cubic Laves phase Ir<sub>2</sub>Th by r²SCAN => crystallographic density D<sub>x</sub> 18.11 g/cm³, energy relative to competing phases 7 meV atom⁻¹, cohesive energy (E<sub>coh</sub>) 7.59 eV atom⁻¹, density of states at the Fermi energy 1.04 per eV per atom
LiFeF4 in Cmc21 by r2SCAN+U => net magnetization 0.00 μB per atom